First-principles data

Crystal; Symmetry; Case; Theory; Result
CaAu; Cmcm; (010) surface; r2SCAN+rVV10; E_vac − EF 2.76 eV
thulium(III) telluride; No. 70; -; r2SCAN+rVV10 with the gap of HSE06, with independent particles; "film k at 193 nm 2.02; refractive index n of the film at 193 nm 2.02"
AgHgSF; No. 51; -; r2SCAN meta-GGA; formation energy per atom -0.75 eV atom⁻¹
Ti3NbC4; No. 65; -; r2SCAN+rVV10; formation energy per atom -0.96 eV atom⁻¹
Ti6N; P-31m; -; r2SCAN meta-GGA; "spectral bandwidth of optical hyperbolicity 0.00 eV; chroma C* 3; CIELAB lightness 80; redness (a*) -2; CIELAB yellow-blue coordinate b* 2; smallest principal plasma frequency ħω_p 2.05 eV"
orthorhombic lithium thioindate; -; -; r2SCAN meta-GGA; formation energy per atom -1.14 eV atom⁻¹
Na4Cu3FeO8(01-12) surface; No. 166; -; r2SCAN+U; surface energy 0.67 J/m2
ScPtAl; No. 62; -; r2SCAN, from the Fermi surface; average plasma frequency 3.74 eV